DFT results

Formula  Symmetry  Theory  Mean atomic volume [A^3/atom]
tetragonal Sc$_{4}$ZrAg$_{5}$  P4/mmm  DFT-r2SCAN  20